PBEsol + a Boltzmann size-effect model run on TaIr (Pmma), J ∥ [010] on (100), single crystal, Fuchs-Sondheimer-type diffuse surfaces with p = 0 (remark: not checked against measurements; its bulk resistivity comes from a calculation that missed its lab check; the lattice has imaginary phonons at 295 K in one or more functionals) finished: film resistivity ρ at t = 5 nm, T = 295 K = 28.0 μΩ-cm, film resistivity ρ at t = 10 nm, T = 295 K = 26.5 μΩ-cm, film resistivity ρ at t = 20 nm, T = 295 K = 25.7 μΩ-cm